First-principles data

A P substitutional on S (P_S) (site 1 of 2) in lithium hydrosulfide [Pmc21, No. 26] (1 out of 8) was studied in DFT (r2SCAN), where its theoretical maximum gap around the Fermi energy equals 1.844 eV and its theoretical ε(lowest unoccupied) − ε(highest occupied) equals 1.335 eV.